{"compound": "[SbF5]²⁻(aq)", "system": "square pyramidal, singlet", "method": "B3LYP-D4/C-PCM with 12 explicit outer waters", "mean bond length from Sb to F [Å]": 2.129, "number of hydrogen bonds donated to the outer waters": 0.00, "number of hydrogen bonds accepted from the outer waters": 7}
{"compound": "aqueous [SbF(OH)3]⁻", "system": "seesaw, singlet", "method": "B3LYP-D4/C-PCM with 12 explicit outer waters", "mean bond length from Sb to F [Å]": 2.368, "mean bond length from Sb to hydroxide [Å]": 2.045, "number of hydrogen bonds donated to the outer waters": 3, "number of hydrogen bonds accepted from the outer waters": 6}